DFT results

HfO₂ (amorphous, 6.7 surface F per nm²), N atom (bonded to 2 C and Hf; one of 2 alike) of intact adsorbed Hf(NMe2)4, coverage 0.84 per nm² / r2SCAN+rVV10 (remark: one small patch, and a learned potential made the glass; the surface is metastable, as it has a lower form) / bond length d(N-C): 1.45 Å / bond length d(N-Hf): 2.04 Å / height above the topmost non-hydrogen atom of the adsorbate-free surface: 1.9 Å
bare Ru(0001), N atom (bonded to C and W, and to 2 Ru of the surface) of intact adsorbed W(NtBu)2(NMe2)2, coverage 0.63 per nm² / r2SCAN+rVV10 (remark: partly dissociated, with a bond stretched by over 18%; at best metastable, as a reacted form is lower) / bond length d(N-C): 1.50 Å / bond length d(N-W): 2.08 Å / length of the shortest bond from nitrogen to surface ruthenium: 2.15 Å / distance from N to the farthest surface Ru atom bonded to it: 2.28 Å / height above the topmost non-hydrogen atom of the adsorbate-free surface: 1.9 Å
adsorbate-free Pt(111), N atom (in C6H18N3Si; bonded to 2 C and Si) of reacted SiH(NMe2)3 (split into C6H18N3Si (on Pt) and H (on Pt)), coverage 0.94 per nm² / r2SCAN+rVV10 (remark: other products may be lower) / bond length d(N-C): 1.45 Å / bond length d(N-Si): 1.72 Å / height above the topmost non-hydrogen atom of the adsorbate-free surface: 3.6 Å
amorphous SiO2 with 4.1 F per nm², N atom (in C8H24MoN4; bonded to 2 C and Mo, and to Si of the surface) of reacted Mo(NMe2)4 (inserted into a surface Si-O bond), coverage 0.69 per nm² / r2SCAN+rVV10 (remark: one small patch, and a learned potential made the glass; the surface is metastable, as it has a lower form; other products may be lower) / bond length d(N-C): 1.48 Å / bond length d(N-Mo): 2.45 Å / r(N_ads–Si_surf): 1.74 Å / height above the topmost non-hydrogen atom of the adsorbate-free surface: 0.3 Å
amorphous Ta₂O₅ with a surface OH density of 4.7 nm⁻², N atom (bonded to 2 C, and to Ta of the surface) of intact adsorbed pyridine, coverage 0.79 per nm² / r2SCAN+rVV10 (remark: one small patch, and a learned potential made the glass; the surface is metastable, as it has a lower form) / bond length d(N-C): 1.34 Å / r(N_ads–Ta_surf): 2.33 Å / height above the topmost non-hydrogen atom of the adsorbate-free surface: -1.8 Å